Simulation summary

1. α-cristobalite SiO2(101) surface with 4.9 single silanol groups per nm², band of the C-H stretch of CH2 bonded to C and N (the higher in wavenumber of 2 such; one mode per cell) at the reacting site after the step O-H* + Hf(NEtMe)4 → O-Hf(NEtMe)3* + HNEtMe, cell area 1.6 nm²: r2SCAN+rVV10 (remark: the product may have lower forms) bond length averaged over the stretching bonds 1.097 Å, bond-parallel Cartesian force constant k_∥ between the two bonded atoms 28.5 eV/Å²
2. (2×1)-reconstructed Si(100) surface with each dimer atom capped by a single H, band of the antisymmetric Si-O stretch of O bonded to C and Si (mixed with the skeletal bend at Si bonded to C, two O and Si; one mode per cell) at the reacting site after the step Si-H* + Si(nPr)(OMe)3 → Si-Si(nPr)(OMe)2* + MeOH, cell area 1.2 nm²: r2SCAN+rVV10 (remark: the product may have lower forms) bond length averaged over the stretching bonds 1.647 Å, bond-parallel Cartesian force constant k_∥ between the two bonded atoms 23.3 eV/Å², relative weight of the specified vibration in the band 52 %